Relaxed structures from a DFT study of the aqueous cleavage of the Si-Ge bond of SiH2(GeH3)-GeH3 (a cluster model of SiGe) by HF; no further explicit waters

They can include metastable forms and fragments. Learned potentials proposed many of the starting structures.

The reactants' complex (1 F, 2 Ge, 9 H and 1 Si atoms, singlet), relaxed in B3LYP-D4 in a continuum of water:
13
pbc="F F F"
Ge 0.111 0.711 1.775
Si -1.043 -0.738 0.265
Ge -0.783 0.025 -1.984
F 3.114 -0.688 -0.256
H 1.616 0.792 1.409
H -0.437 2.15 1.694
H 0.031 0.227 3.236
H -0.503 -2.118 0.399
H -2.485 -0.771 0.629
H 0.709 0.051 -2.371
H -1.346 1.454 -2.129
H -1.527 -0.892 -2.977
H 2.543 -0.201 0.311

The products' complex (1 F, 2 Ge, 9 H and 1 Si atoms, singlet), relaxed in B3LYP-D4 in a continuum of water:
13
pbc="F F F"
Ge -1.405 -1.322 0.218
Si 0.145 -0.414 1.797
Ge 1.017 1.433 -1.68
F 0.146 -1.396 3.114
H -0.825 -2.594 -0.428
H -2.714 -1.685 0.947
H -1.717 -0.296 -0.886
H -0.248 0.926 2.292
H 1.546 -0.389 1.317
H 2.3 2.237 -1.954
H 0.512 1.753 -0.259
H -0.07 1.818 -2.698
H 1.313 -0.072 -1.781
